Q: What does r²SCAN give for the (211) face of cubic Co4 Mg1 Tb1 (F-43m, no. 216)?
A: The surface formation energy is 1.8 J/m2.

Task: estimate the r²SCAN result for the (10-10) surface of Sc2Mn12GaGe11 (P-6m2).
Answer: surface formation energy 1.4 J/m2